Q: What does r2SCAN+rVV10 give for a shorted capacitor of polar (Pca21) Hf0.5Zr0.5O2 (111) between Ru(0001) electrodes (6 cation planes thick, ordered alloy, hcp Ru strained to fit the film, abrupt single-domain model, polarization counted from cubic fluorite, with 1/4 O removed for each outermost cation at its top interface) (remark: not checked against measurements)?
A: The change in mean electron barrier of both interfaces on polarization reversal (P_up − P_down) is -0.02 eV, the net energy change on reversing the polarization from down to up is 0.10 J m-2 and the bias V_TE on the top electrode for degenerate ±P states (linear approximation) is -0.15 V.

Task: estimate the r2SCAN+rVV10 result for the short-circuited Pt/PbTiO₃/Pt heterostructure (tetragonal P4mm film, all layers (001)-oriented) (16 cation planes thick, ending in TiO2 below and PbO above, fcc Pt strained to fit the film, abrupt single-domain model) (remark: not checked against measurements; a band edge is near the Fermi level in r2SCAN+rVV10, so carriers may spill into the film).
Answer: change in mean electron barrier of both interfaces on polarization reversal (P_up − P_down) 0.33 eV

Task: estimate the LDA on r2SCAN+rVV10 geometries result for a shorted capacitor of polar (Pca21) Hf0.5Zr0.5O2 (001) on Ti-ended TiN(111) and under W(110) (8 cation planes thick, ordered alloy, rock-salt TiN and bcc W strained to fit the film, abrupt single-domain model, polarization counted from cubic fluorite) (remark: not checked against measurements).
Answer: change in mean electron barrier of both interfaces on polarization reversal (P_up − P_down) 0.50 eV and net energy change on reversing the polarization from down to up -0.59 J m-2

Q: What does TASK on r2SCAN+rVV10 geometries give for a ferroelectric Pca2_1 Hf₀.₅Zr₀.₅O₂(001) film sandwiched between W(110) electrodes under short-circuit conditions (8 cation planes thick, ordered alloy, bcc W strained to fit the film, abrupt single-domain model, polarization counted from cubic fluorite, with 1/2 O added and 1/2 H added for each outermost cation at its top interface) (remark: not checked against measurements)?
A: The change in mean electron barrier of both interfaces on polarization reversal (P_up − P_down) is -0.24 eV.

Q: What does RPBE on r2SCAN+rVV10 geometries give for a ferroelectric Pca2_1 Hf₀.₅Zr₀.₅O₂(001) film sandwiched between Mo(110) electrodes under short-circuit conditions (8 cation planes thick, ordered alloy, bcc Mo strained to fit the film, abrupt single-domain model, polarization counted from cubic fluorite, with Nb in place of all the outermost cations and 1/2 O added for each outermost cation at its top interface) (remark: not checked against measurements)?
A: The change in mean electron barrier of both interfaces on polarization reversal (P_up − P_down) is -0.11 eV and the net energy change on reversing the polarization from down to up is -0.51 J m-2.

Task: estimate the r2SCAN+rVV10 result for a wurtzite Al₀.₆₇Sc₀.₃₃N(0001) thin-film capacitor with its top and bottom Al(111) electrodes shorted together (8 cation planes thick, ordered alloy with zigzag chains of the rarer cation, fcc Al strained to fit the film, abrupt single-domain model, with 1/3 N added for each outermost cation at its top interface) (remark: not checked against measurements; an electrode reconstructed).
Answer: change in mean electron barrier of both interfaces on polarization reversal (P_up − P_down) -0.14 eV, net energy change on reversing the polarization from down to up 0.04 J m-2 and bias V_TE on the top electrode for degenerate ±P states (linear approximation) -0.02 V

Q: What does RPBE on r2SCAN+rVV10 geometries give for a shorted capacitor of tetragonal (P4mm) BaTiO3 (001) between RuO2-ended SrRuO3(001) electrodes (17 cation planes thick, ending in BaO, cubic perovskite SrRuO3 strained to fit the film, abrupt single-domain model, with Ca in place of all the outermost cations at its top interface) (remark: not checked against measurements; sensitive to spin; a band edge may be pinned at the Fermi level; a band edge is near the Fermi level in r2SCAN+rVV10, so carriers may spill into the film)?
A: The change in mean electron barrier of both interfaces on polarization reversal (P_up − P_down) is 0.05 eV.